With DFT (r2SCAN), we obtain for BaPt3In4 (P4/mmm) an imaginary part of the interband dielectric function at 3 eV of 8.3 and an imaginary part of the interband dielectric function at 5 eV of 4.4.
With DFT (r2SCAN), we obtain for PrPt4B (P6/mmm) an imaginary part of the interband dielectric function at 0.5 eV of 73, an imaginary part of the interband dielectric function at 0.75 eV of 39, an imaginary part of the interband dielectric function at 1 eV of 32, an imaginary part of the interband dielectric function at 1.25 eV of 38, an imaginary part of the interband dielectric function at 1.5 eV of 28 and an imaginary part of the interband dielectric function at 2 eV of 23.